{"compound": "C2H5ClN4", "space_group": "P21/c", "method": "r2SCAN+rVV10", "electron effective mass along c [m_e]": 5.0, "electron effective mass along the b axis [m_e]": 6.7}
{"compound": "CaBe2Ge2-type TbIr2Si2", "method": "r2SCAN meta-GGA", "Ir–Si nearest-neighbor distance [Å]": 2.36, "Tb–Ir nearest-neighbor distance [Å]": 3.13}